Simulation summary

With r2SCAN+rVV10, we obtain for As5 Cu1 Sn3 (P2_1/m) a volume of 26.8 Å³/atom.

With r²SCAN, we obtain for Sc2MoN (P-1) a volume of 15.3 Å³/atom.

With r²SCAN, we obtain for Be1 Nb4 Si1 (P4/mcc) a volume of 15.6 Å³/atom.

Calculations on Ga5 Ni1 Si1 Sr2 (Pmmm) with r²SCAN yield a volume of 20.0 Å³/atom.

With r2SCAN+rVV10, we obtain for As2 Ge1 Hf1 (P2_1/m) a volume of 18.7 Å³/atom.

Calculations on In2 Ni2 O5 (P-1) with r2SCAN+U yield a volume of 11.4 Å³/atom.

With r²SCAN, we obtain for Ni1 Pd2 (I4/mmm) a volume of 13.6 Å³/atom.

With r²SCAN, we obtain for Pt2 Si3 (P6_3/mmc) a volume of 15.9 Å³/atom.

Calculations on As1 Cd1 K4 P1 (R3m) with r²SCAN yield a volume of 37.3 Å³/atom.

With r²SCAN, we obtain for F6 Pd2 Rb1 (Fd-3m) a volume of 17.0 Å³/atom.

Calculations on Ag2IrGa (P4mm) with r²SCAN yield a volume of 15.6 Å³/atom.

Calculations on Ni3CuAl4 (P4/mmm) with r²SCAN yield a volume of 12.0 Å³/atom.

Calculations on Mo1 O6 Zn3 (P2) with r²SCAN yield a volume of 11.5 Å³/atom.

With r2SCAN+U, we obtain for Ga2CrO5 (P-1) a volume of 10.7 Å³/atom.

Calculations on Mn9Si7N16 (P-4) with r²SCAN yield a volume of 10.6 Å³/atom.

With r2SCAN+rVV10, we obtain for P3 Ru2 Ti1 (Pmn2_1) a volume of 14.3 Å³/atom.

Calculations on Si3 W1 (Pm-3n) with r²SCAN yield a volume of 13.7 Å³/atom.

With r²SCAN, we obtain for Mn5 Sn3 Zr2 (Pmm2) a volume of 20.4 Å³/atom.

With r²SCAN, we obtain for N3 Si2 Y1 (Amm2) a volume of 12.7 Å³/atom.

Calculations on Fe2 Ni1 O6 Si1 (P2_1/c) with r2SCAN+U yield a volume of 10.5 Å³/atom.

Calculations on Al3 Fe1 N4 (P-42m) with r²SCAN yield a volume of 10.6 Å³/atom.

With r2SCAN+U+rVV10, we obtain for NiCo2SnO6 (C2/m) a volume of 11.5 Å³/atom.

Calculations on Ga3 Ge2 (P-3m1) with r²SCAN yield a volume of 20.8 Å³/atom.

With r²SCAN, we obtain for Bi1 Ga1 O3 (C2/c) a volume of 12.0 Å³/atom.

Calculations on Cr1 O4 Se1 Sn1 (P1) with r2SCAN+U+rVV10 yield a volume of 13.6 Å³/atom.

With r2SCAN+rVV10, we obtain for Ag3 Al1 P2 (P1) a volume of 18.7 Å³/atom.

With r2SCAN+rVV10, we obtain for O7 Rh2 W1 (P2_1/c) a volume of 10.7 Å³/atom.

Calculations on Sr2Zn2TiN4 (P21/c) with r²SCAN yield a volume of 14.8 Å³/atom.

With r²SCAN, we obtain for Ba1 Ir1 O4 (P-1) a volume of 16.4 Å³/atom.

With r²SCAN, we obtain for Co3 Rh1 Si2 (P2_1/m) (NM calculation) a volume of 11.0 Å³/atom.

With r²SCAN, we obtain for Al2 Ba2 Te5 (Aea2) a volume of 38.1 Å³/atom.

Calculations on Ni3AuS4 (R-3m) with r²SCAN yield a volume of 15.9 Å³/atom.